Task: estimate the DFT-PBEsol result for a sheet of Pb3SiC2.
Answer: lattice parameter a 3.354 Å and thickness t measured between outermost atomic centres 8.905 Å

Q: What does PW91 give for the (0001) surface of dhcp Al (P63/mmc) (7.0 Å film) (remark: doubtful)?
A: The density of states within about 0.2 eV of the Fermi energy is 0.314 states/eV per atom.

Task: estimate the DFT-PBE result for PdPt3 (Pm-3m).
Answer: compression modulus 226 GPa

Task: estimate the DFT (LDA) result for a neutral W vacancy (V_W) (8-fold site) in W₅Ge₃ (P6₃/mcm, hexagonal) (supercell of 32 atoms).
Answer: density of states within about 0.4 eV of the Fermi energy 0.659 states/eV per atom

Q: What does PET-MAD-S 1.6 (machine-learned potential) give for PbHfNP (R3m) (remark: doubtful: it includes the strain energy of another functional's geometry)?
A: The enthalpy of formation is -0.72 eV per atom.

Task: estimate the DFT-PBEsol result for Cr₂NbTa₃N₆ (P3, trigonal).
Answer: volume per atom 10.5 Å³/atom

Q: What does PW91 give for InPd (P4/mmm, tetragonal) (+1% biaxial strain in the (001) plane)?
A: The density of states within about 0.4 eV of the Fermi energy is 0.367 states/eV per atom.

Task: estimate the DFT-PBEsol result for GeSb2Se4 (R-3m).
Answer: enthalpy of formation -0.07 eV per atom

Q: What does DFT-PBEsol give for GeSiO₄ (Pc, monoclinic)?
A: The lattice parameter a is 5.029 Å, the unit cell dimension b is 5.111 Å, the cell parameter along the c axis is 8.634 Å, the density is 3.029 g/cc, the mean distance to the closest neighbouring atom is 1.649 Å and the lattice parameter β (conventional cell) is 125.5 degrees.

Q: What does DFT-PBEsol give for InBP₂ (R3m, rhombohedral)?
A: The density of states within about 0.4 eV of the Fermi energy is 0.126 states/eV per atom.

Task: estimate the HSE06@PBE result for the (111) facet of antifluorite potassium sulfide (12.5 Å slab).
Answer: calculated bandgap 3.08 eV

Task: estimate the DFT-PBEsol result for a neutral N interstitial in HfZr4N5 (I4/m) (30-atom cell, from the pure elements).
Answer: formation energy 2.72 eV

Task: estimate the PET-OMat-S (machine-learned potential) result for Mg2ZnCdTe4 (Pm).
Answer: volume per atom 33.7 Å³/atom

Task: estimate the SevenNet-l3i5 (machine-learned potential) result for YScIn2N4 (P2/m).
Answer: volume per atom 13.1 Å³/atom

Q: What does DFT-PBEsol give for the (112̄0) facet of Ga₂PAs (P3m1, trigonal) (7.8 Å slab)?
A: The CBM depth below vacuum is 3.88 eV.

Task: estimate the MACE-MPA-0 (machine-learned potential) result for a neutral Zn vacancy (V_Zn) (site 2 of 3) in Zn₃MgO₄ (P3m1, trigonal) (32-site supercell, all Δμ = 0 relative to the elemental phases).
Answer: formation energy 4.52 eV